When the oxidative addition reaction Ru(PF$_3$)$_4$ + HCl → RuHCl(PF$_3$)$_4$ in the gas phase is calculated with transition-state theory with Eckart tunneling on PBE0-D3(BJ)//ωB97X-D3(BJ) (remark: the same calculation in ωB97M-V missed its lab check on rates; overstated, as the saddle lies below the reactants; may be far slower at low pressure), the log10 of the high-pressure-limit rate constant (cm³ molecule⁻¹ s⁻¹) at 100 °C is -9.4, the log10 of the high-pressure-limit rate constant (cm³ molecule⁻¹ s⁻¹) at 200 °C is -9.5, the log10 of the high-pressure-limit rate constant (cm³ molecule⁻¹ s⁻¹) at 300 °C is -9.8 and the log10 of the high-pressure-limit rate constant (cm³ molecule⁻¹ s⁻¹) at 400 °C is -10.3. We ran transition-state theory with Eckart tunneling on r2SCAN-D4//ωB97X-D3(BJ) on the gas-phase protolysis TaH3Cp2 + CH3C(O)OH → TaH2(CH3C(O)O)Cp2 + H2 (remark: the same calculation in ωB97M-V missed its lab check on rates; part of the path wasn't followed, so the barrier may be higher) and found that its log10 of the high-pressure-limit rate constant (cm³ molecule⁻¹ s⁻¹) at 100 °C is -23.1, its log10 of the high-pressure-limit rate constant (cm³ molecule⁻¹ s⁻¹) at 200 °C is -21.4, its log10 of the high-pressure-limit rate constant (cm³ molecule⁻¹ s⁻¹) at 300 °C is -20.3 and its log10 of the high-pressure-limit rate constant (cm³ molecule⁻¹ s⁻¹) at 400 °C is -19.4. When the gas-phase reaction HfCpCl3 + Si(OCH3)(OSiH3)3 → Hf(CH3O)Cl3 + Si(OSiH3)3(cyclo[CHCHCHCHCH]) (second reactant: a molecular model of a methoxy group; surface modeled: silica) is calculated with transition-state theory with Eckart tunneling on PW6B95-D3(BJ)//ωB97X-D3(BJ) (remark: not checked against measurements; another of the model's groups binds in the highest saddle, which may lie too low), the log10 of the high-pressure-limit rate constant (cm³ molecule⁻¹ s⁻¹) at 100 °C is -34.8, the log10 of the high-pressure-limit rate constant (cm³ molecule⁻¹ s⁻¹) at 200 °C is -31.3, the log10 of the high-pressure-limit rate constant (cm³ molecule⁻¹ s⁻¹) at 300 °C is -28.9 and the log10 of the high-pressure-limit rate constant (cm³ molecule⁻¹ s⁻¹) at 400 °C is -27.2. When Cu(iPr-amd) + NH$_2$ → Cu(CH$_3$CH(CH$_3$)NC(CH$_2$)NCH(CH$_3$)CH$_3$) + NH$_3$ (gas-phase abstraction) (iPr-amd: N,N'-diisopropylacetamidinate) is calculated with transition-state theory with Eckart tunneling on PBE0-D3(BJ)//ωB97X-D3(BJ) (remark: not checked against measurements; overstated, as the saddle lies below the reactants; the pair may be trapped as a complex), the log10 of the high-pressure-limit rate constant (cm³ molecule⁻¹ s⁻¹) at 100 °C is -12.7, the log10 of the high-pressure-limit rate constant (cm³ molecule⁻¹ s⁻¹) at 200 °C is -13.1, the log10 of the high-pressure-limit rate constant (cm³ molecule⁻¹ s⁻¹) at 300 °C is -13.3 and the log10 of the high-pressure-limit rate constant (cm³ molecule⁻¹ s⁻¹) at 400 °C is -13.5. We ran transition-state theory with Eckart tunneling on r2SCAN-D4//ωB97X-D3(BJ) on gas-phase silyl group transfer between VOCl$_3$ and Si$_2$Cl$_6$ producing VO(SiCl$_3$)Cl$_2$ and SiCl$_4$ (remark: not checked against measurements) and found that its log10 of the high-pressure-limit rate constant (cm³ molecule⁻¹ s⁻¹) at 100 °C is -48.4, its log10 of the high-pressure-limit rate constant (cm³ molecule⁻¹ s⁻¹) at 200 °C is -41.5, its log10 of the high-pressure-limit rate constant (cm³ molecule⁻¹ s⁻¹) at 300 °C is -36.9 and its log10 of the high-pressure-limit rate constant (cm³ molecule⁻¹ s⁻¹) at 400 °C is -33.7. When the gas-phase abstraction Co(EtCp)2 + H → Co(cyclo[C(CH2CH2)CHCHCHCH])(EtCp) + H2 is calculated with transition-state theory with Eckart tunneling on ωB97M-V//ωB97X-D3(BJ) (remark: not checked against measurements), the log10 of the high-pressure-limit rate constant (cm³ molecule⁻¹ s⁻¹) at 100 °C is -16.1, the log10 of the high-pressure-limit rate constant (cm³ molecule⁻¹ s⁻¹) at 200 °C is -15.0, the log10 of the high-pressure-limit rate constant (cm³ molecule⁻¹ s⁻¹) at 300 °C is -14.2 and the log10 of the high-pressure-limit rate constant (cm³ molecule⁻¹ s⁻¹) at 400 °C is -13.6. When the gas-phase protolysis Ta(CH3)3Cl2 + HI → Ta(CH3)3ClI + HCl is calculated with transition-state theory with Eckart tunneling on CCSD(T)//ωB97X-D3(BJ) (remark: the same calculation in ωB97M-V missed its lab check on rates; its basis overbinds saddles with such heavy atoms, so the barrier is probably too low), the log10 of the high-pressure-limit rate constant (cm³ molecule⁻¹ s⁻¹) at 100 °C is -22.3, the log10 of the high-pressure-limit rate constant (cm³ molecule⁻¹ s⁻¹) at 200 °C is -20.4, the log10 of the high-pressure-limit rate constant (cm³ molecule⁻¹ s⁻¹) at 300 °C is -19.1 and the log10 of the high-pressure-limit rate constant (cm³ molecule⁻¹ s⁻¹) at 400 °C is -18.2. When the gas-phase ligand exchange TiH(CH3)Cp2 + SiH4 → TiH2Cp2 + SiH3CH3 is calculated with transition-state theory with Eckart tunneling on r2SCAN-D4//ωB97X-D3(BJ) (remark: not checked against measurements), the log10 of the high-pressure-limit rate constant (cm³ molecule⁻¹ s⁻¹) at 100 °C is -22.9, the log10 of the high-pressure-limit rate constant (cm³ molecule⁻¹ s⁻¹) at 200 °C is -21.3, the log10 of the high-pressure-limit rate constant (cm³ molecule⁻¹ s⁻¹) at 300 °C is -20.2 and the log10 of the high-pressure-limit rate constant (cm³ molecule⁻¹ s⁻¹) at 400 °C is -19.4. We ran transition-state theory with Eckart tunneling on r2SCAN-D4//ωB97X-D3(BJ) on the gas-phase protolysis Cu(dmap)2 + CH3CH(CH3)OH → Cu(CH3CH(CH3)O)(dmap) + Hdmap (Hdmap: 1-dimethylamino-2-propanol, dmap: 1-dimethylamino-2-propoxide) (remark: the same calculation in ωB97M-V missed its lab check on rates; in ωB97M-V at 300 °C it's limited by the products' separation, so only an upper bound; overstated, as the saddle lies below the reactants) and found that its log10 of the high-pressure-limit rate constant (cm³ molecule⁻¹ s⁻¹) at 100 °C is -19.7, its log10 of the high-pressure-limit rate constant (cm³ molecule⁻¹ s⁻¹) at 200 °C is -17.2, its log10 of the high-pressure-limit rate constant (cm³ molecule⁻¹ s⁻¹) at 300 °C is -15.8 and its log10 of the high-pressure-limit rate constant (cm³ molecule⁻¹ s⁻¹) at 400 °C is -15.5. When the protolytic elimination of HCl from MoOCl$_3$I + HI to form MoOCl$_2$I$_2$ in the gas phase is calculated with transition-state theory with Eckart tunneling on PBE0-D3(BJ)//ωB97X-D3(BJ) (remark: the same calculation in ωB97M-V missed its lab check on rates), the log10 of the high-pressure-limit rate constant (cm³ molecule⁻¹ s⁻¹) at 100 °C is -19.6, the log10 of the high-pressure-limit rate constant (cm³ molecule⁻¹ s⁻¹) at 200 °C is -18.4, the log10 of the high-pressure-limit rate constant (cm³ molecule⁻¹ s⁻¹) at 300 °C is -17.6 and the log10 of the high-pressure-limit rate constant (cm³ molecule⁻¹ s⁻¹) at 400 °C is -17.0. We ran transition-state theory with Eckart tunneling on r2SCAN-D4//ωB97X-D3(BJ) on the gas-phase protolysis RuOF4 + HI → RuOF3I + HF (remark: the same calculation in ωB97M-V missed its lab check on rates; part of the path wasn't followed, so the barrier may be higher) and found that its log10 of the high-pressure-limit rate constant (cm³ molecule⁻¹ s⁻¹) at 100 °C is -17.1, its log10 of the high-pressure-limit rate constant (cm³ molecule⁻¹ s⁻¹) at 200 °C is -16.2, its log10 of the high-pressure-limit rate constant (cm³ molecule⁻¹ s⁻¹) at 300 °C is -15.6 and its log10 of the high-pressure-limit rate constant (cm³ molecule⁻¹ s⁻¹) at 400 °C is -15.1. When the gas-phase oxidative-addition pathway from PtCl2(CO) + SiHCl3 to PtH(SiCl3)Cl2(CO) is calculated with transition-state theory with Eckart tunneling on ωB97M-V//ωB97X-D3(BJ) (remark: this method missed its lab check on rates; overstated, as the saddle lies below the reactants; may be far slower at low pressure; another path may be far faster), the log10 of the high-pressure-limit rate constant (cm³ molecule⁻¹ s⁻¹) at 100 °C is -11.2, the log10 of the high-pressure-limit rate constant (cm³ molecule⁻¹ s⁻¹) at 200 °C is -12.1, the log10 of the high-pressure-limit rate constant (cm³ molecule⁻¹ s⁻¹) at 300 °C is -12.7 and the log10 of the high-pressure-limit rate constant (cm³ molecule⁻¹ s⁻¹) at 400 °C is -13.1. We ran transition-state theory with Eckart tunneling on CCSD(T)//ωB97X-D3(BJ) on the protolytic elimination of HCl from Sn(OH)Cl$_3$ + H$_2$O to form Sn(OH)$_2$Cl$_2$ in the gas phase (remark: the same calculation in ωB97M-V missed its lab check on rates; its basis overbinds saddles with such heavy atoms, so the barrier is probably too low) and found that its log10 of the high-pressure-limit rate constant (cm³ molecule⁻¹ s⁻¹) at 100 °C is -21.7, its log10 of the high-pressure-limit rate constant (cm³ molecule⁻¹ s⁻¹) at 200 °C is -20.0, its log10 of the high-pressure-limit rate constant (cm³ molecule⁻¹ s⁻¹) at 300 °C is -18.9 and its log10 of the high-pressure-limit rate constant (cm³ molecule⁻¹ s⁻¹) at 400 °C is -18.1. We ran transition-state theory with Eckart tunneling on PBE0-D3(BJ)//ωB97X-D3(BJ) on the gas-phase protolysis Nb(N(CH3)2)5 + N2H4 → Nb(N(CH3)2)4(NH2NH) + HN(CH3)2 (remark: the same calculation in ωB97M-V missed its lab check on rates) and found that its log10 of the high-pressure-limit rate constant (cm³ molecule⁻¹ s⁻¹) at 100 °C is -20.4, its log10 of the high-pressure-limit rate constant (cm³ molecule⁻¹ s⁻¹) at 200 °C is -19.5, its log10 of the high-pressure-limit rate constant (cm³ molecule⁻¹ s⁻¹) at 300 °C is -18.8 and its log10 of the high-pressure-limit rate constant (cm³ molecule⁻¹ s⁻¹) at 400 °C is -18.3. When the gas-phase ligand exchange Pt(CH$_3$)$_2$(1,5-cyclooctadiene) + SiH$_2$I$_2$ → Pt(CH$_3$)(1,5-cyclooctadiene)I + SiH$_2$ICH$_3$ (cod: 1,5-cyclooctadiene) is calculated with transition-state theory with Eckart tunneling on ωB97M-V//ωB97X-D3(BJ) (remark: not checked against measurements; part of the path wasn't followed, so the barrier may be higher), the log10 of the high-pressure-limit rate constant (cm³ molecule⁻¹ s⁻¹) at 100 °C is -28.9, the log10 of the high-pressure-limit rate constant (cm³ molecule⁻¹ s⁻¹) at 200 °C is -26.3, the log10 of the high-pressure-limit rate constant (cm³ molecule⁻¹ s⁻¹) at 300 °C is -24.5 and the log10 of the high-pressure-limit rate constant (cm³ molecule⁻¹ s⁻¹) at 400 °C is -23.3. We ran transition-state theory with Eckart tunneling on PBE0-D3(BJ)//ωB97X-D3(BJ) on the protolytic elimination of CH$_4$ from Pt(CH$_3$)$_2$(CO)$_2$ + HCOOH to form Pt(HCOO)(CH$_3$)(CO)$_2$ in the gas phase (remark: the same calculation in ωB97M-V missed its lab check on rates) and found that its log10 of the high-pressure-limit rate constant (cm³ molecule⁻¹ s⁻¹) at 100 °C is -29.5, its log10 of the high-pressure-limit rate constant (cm³ molecule⁻¹ s⁻¹) at 200 °C is -26.3, its log10 of the high-pressure-limit rate constant (cm³ molecule⁻¹ s⁻¹) at 300 °C is -24.3 and its log10 of the high-pressure-limit rate constant (cm³ molecule⁻¹ s⁻¹) at 400 °C is -22.8. When In(CH$_3$)$_3$ + GeH$_4$ → InH(CH$_3$)$_2$ + GeH$_3$CH$_3$ (gas-phase ligand exchange) is calculated with transition-state theory with Eckart tunneling on PW6B95-D3(BJ)//ωB97X-D3(BJ) (remark: not checked against measurements), the log10 of the high-pressure-limit rate constant (cm³ molecule⁻¹ s⁻¹) at 100 °C is -33.8, the log10 of the high-pressure-limit rate constant (cm³ molecule⁻¹ s⁻¹) at 200 °C is -29.6, the log10 of the high-pressure-limit rate constant (cm³ molecule⁻¹ s⁻¹) at 300 °C is -26.8 and the log10 of the high-pressure-limit rate constant (cm³ molecule⁻¹ s⁻¹) at 400 °C is -24.8. When the gas-phase ligand exchange Ru(CH3)Cp(CO)2 + AlCl3 → RuCpCl(CO)2 + Al(CH3)Cl2 is calculated with transition-state theory with Eckart tunneling on ωB97M-V//ωB97X-D3(BJ) (remark: not checked against measurements), the log10 of the high-pressure-limit rate constant (cm³ molecule⁻¹ s⁻¹) at 100 °C is -19.1, the log10 of the high-pressure-limit rate constant (cm³ molecule⁻¹ s⁻¹) at 200 °C is -18.3, the log10 of the high-pressure-limit rate constant (cm³ molecule⁻¹ s⁻¹) at 300 °C is -17.7 and the log10 of the high-pressure-limit rate constant (cm³ molecule⁻¹ s⁻¹) at 400 °C is -17.3. We ran transition-state theory with Eckart tunneling on PBE0-D3(BJ)//ωB97X-D3(BJ) on the protolytic elimination of HF from HfCl$_3$F + HCl to form HfCl$_4$ in the gas phase (remark: the same calculation in ωB97M-V missed its lab check on rates) and found that its log10 of the high-pressure-limit rate constant (cm³ molecule⁻¹ s⁻¹) at 100 °C is -15.8, its log10 of the high-pressure-limit rate constant (cm³ molecule⁻¹ s⁻¹) at 200 °C is -15.3, its log10 of the high-pressure-limit rate constant (cm³ molecule⁻¹ s⁻¹) at 300 °C is -14.9 and its log10 of the high-pressure-limit rate constant (cm³ molecule⁻¹ s⁻¹) at 400 °C is -14.6. We ran transition-state theory with Eckart tunneling on ωB97M-V//ωB97X-D3(BJ) on the protolytic elimination of HCl from SnCl$_4$ + PH$_3$ to form Sn(PH$_2$)Cl$_3$ in the gas phase (remark: this method missed its lab check on rates) and found that its log10 of the high-pressure-limit rate constant (cm³ molecule⁻¹ s⁻¹) at 100 °C is -29.7, its log10 of the high-pressure-limit rate constant (cm³ molecule⁻¹ s⁻¹) at 200 °C is -26.1, its log10 of the high-pressure-limit rate constant (cm³ molecule⁻¹ s⁻¹) at 300 °C is -23.7 and its log10 of the high-pressure-limit rate constant (cm³ molecule⁻¹ s⁻¹) at 400 °C is -22.0. When the gas-phase abstraction Nb(CH3O)5 + O → Nb(CH3O)4(HCHO) + OH is calculated with transition-state theory with Eckart tunneling on ωB97M-V//ωB97X-D3(BJ) (remark: not checked against measurements; overstated, as the saddle lies below the reactants), the log10 of the high-pressure-limit rate constant (cm³ molecule⁻¹ s⁻¹) at 100 °C is -9.8, the log10 of the high-pressure-limit rate constant (cm³ molecule⁻¹ s⁻¹) at 200 °C is -10.3, the log10 of the high-pressure-limit rate constant (cm³ molecule⁻¹ s⁻¹) at 300 °C is -10.7 and the log10 of the high-pressure-limit rate constant (cm³ molecule⁻¹ s⁻¹) at 400 °C is -11.0. When the gas-phase ligand exchange Nb((CH3)3CN)(N(CH3)2)3 + BCl3 → Nb((CH3)3CN)(N(CH3)2)2Cl + BCl2N(CH3)2 is calculated with transition-state theory with Eckart tunneling on r2SCAN-D4//ωB97X-D3(BJ) (remark: not checked against measurements; in ωB97M-V at 300 °C it's limited by collisions, so only an upper bound; overstated, as the saddle lies below the reactants), the log10 of the high-pressure-limit rate constant (cm³ molecule⁻¹ s⁻¹) at 100 °C is -9.6, the log10 of the high-pressure-limit rate constant (cm³ molecule⁻¹ s⁻¹) at 200 °C is -9.6, the log10 of the high-pressure-limit rate constant (cm³ molecule⁻¹ s⁻¹) at 300 °C is -9.5 and the log10 of the high-pressure-limit rate constant (cm³ molecule⁻¹ s⁻¹) at 400 °C is -9.5. When the gas-phase abstraction Al(C2H5)3 + CF3 → Al(CH3CH)(C2H5)2 + CHF3 is calculated with transition-state theory with Eckart tunneling on PW6B95-D3(BJ)//ωB97X-D3(BJ), the log10 of the high-pressure-limit rate constant (cm³ molecule⁻¹ s⁻¹) at 100 °C is -15.8, the log10 of the high-pressure-limit rate constant (cm³ molecule⁻¹ s⁻¹) at 200 °C is -15.5, the log10 of the high-pressure-limit rate constant (cm³ molecule⁻¹ s⁻¹) at 300 °C is -15.2 and the log10 of the high-pressure-limit rate constant (cm³ molecule⁻¹ s⁻¹) at 400 °C is -15.0. When the homogeneous gas-phase protolytic reaction between WBr3I2 and HI producing WBr2I3 and HBr is calculated with transition-state theory with Eckart tunneling on PBE0-D3(BJ)//ωB97X-D3(BJ) (remark: the same calculation in ωB97M-V missed its lab check on rates; strong spin-orbit coupling is left out), the log10 of the high-pressure-limit rate constant (cm³ molecule⁻¹ s⁻¹) at 100 °C is -14.8, the log10 of the high-pressure-limit rate constant (cm³ molecule⁻¹ s⁻¹) at 200 °C is -14.6, the log10 of the high-pressure-limit rate constant (cm³ molecule⁻¹ s⁻¹) at 300 °C is -14.5 and the log10 of the high-pressure-limit rate constant (cm³ molecule⁻¹ s⁻¹) at 400 °C is -14.3.